Computed values

crystal & system & method & spin population summed over all Mo atoms [electrons] & spin population summed over all O atoms [electrons] & spin population summed over all Zn atoms [electrons] \\
\hline
ZnO & Mo$_{\mathrm{Zn}}$ center, charge q = +2, electron spin 1, symmetry ≈ C_3v & PBEsol on HSE06 geometries & 1.50 & 0.39 & 0.11 \\